According to harmonic transition-state theory on optB88-vdW//rev-vdW-DF2, the reaction Al(dmap)I* → AlI* + dmap* on Al/Cu-terminated θ-CuAl2(101) (dmap: 1-dimethylamino-2-propoxide) (remark: the same calculation in rev-vdW-DF2 missed its lab check on barriers) has a log10 of the forward rate constant in s⁻¹ at 200 °C of -1.8, a log10 of the forward rate constant in s⁻¹ at 300 °C of 1.0, a log10 of the forward rate constant in s⁻¹ at 400 °C of 2.9 and a log10 of the reverse rate constant in s⁻¹ at 300 °C, per site at unit coverages of 5.6.
At the B3LYP-D4/C-PCM with no outer waters level, the [Au(C₂HO₄)(H₂O)₃]²⁺ complex in water (square planar, singlet, ligand bound by 1 carboxyl O, protonated at carboxyl O; ligand, in any protonation state: oxalate) shows an Au–O(carboxyl) bond length of 1.976 Å, a minimum Au–O(H2O) bond distance of 2.008 Å and a maximum Au–O(water) bond length of 2.040 Å.
According to ωB97M-V//ωB97X-D3(BJ), the gas-phase dissociative electron attachment e⁻ + NbCl4(OSiMe3) → NbCl3(OSiMe3)⁻ + Cl (remark: not checked against measurements) has a thermochemical threshold at 0 K of 1.06 eV.
According to DFT-HSE06, a Tc-on-Ga substitution in GaN (charge +2, spin 1, about C3v symmetry, nucleus: N with 1 Tc at 1.92 Å and 3 Ga at 2.03 Å, 1.92 Å from the atom with the most spin) has a ¹⁴N principal hyperfine coupling constant (smallest in magnitude) of 0.85 MHz, a nitrogen-14 hyperfine interaction tensor eigenvalue with the middle absolute value of 0.85 MHz, an A(¹⁴N) principal value (largest in magnitude) of -4.43 MHz and a part of the ¹⁴N hyperfine constant a_iso due to core-electron spin polarization of -1.98 MHz.
According to DFT-r2SCAN, interstitial N paired with Cl substituting for Mo in cubic Mo (Im-3m) (supercell of 108 sites, d_pair = 2.41 Å, no host neighbors in common, CN(N–Mo) = 5) (remark: not checked against measurements; the interaction reaches far, so further shells and periodic images may matter) has a binding energy of the complex (positive if association is favoured) of 1.306 eV.
According to r2SCAN on r2SCAN+rVV10 geometries, intact adsorbed NbCl5 on amorphous HfO₂ surface at a coverage of 6.7 OH per nm² (at a coverage of 0.84/nm²) (remark: one small patch, and a learned potential made the glass; a bond of the surface opens) has a vacuum level with the adsorbate relative to that of the adsorbate-free surface of 1.66 eV.
According to TASK, a regular C-C bond with an added S atom near the SiO₂/polar-face 4H-SiC interface (model 4) (4H-SiC(0001) Si-face/SiO₂, interface no. 1, 1.1 Å on the semiconductor side) (remark: one site in one model; shallow levels aren't counted; the defect moves or rebonds away from this site) has a stable charge state across the 4H-SiC band gap of 0.00 e.
At the r2SCAN with HSE06 band edges level, an interstitial Pt atom in ZnO (μ_i = μ_i(pure element) for every species) (remark: a lower state may be missing; not checked against measurements) shows a defect formation energy at mid-gap of 4.03 eV and an equilibrium charge state for a mid-gap Fermi level of 1 e.